* Sr₂TeBrCl (No. 156): vdW-DF3-opt2 (remark: doubtful: it includes the strain energy of another functional's geometry) mixing enthalpy with respect to P3̄m1 Sr₂TeBr₂ and P3̄m1 Sr₂TeCl₂ 5.680 meV per atom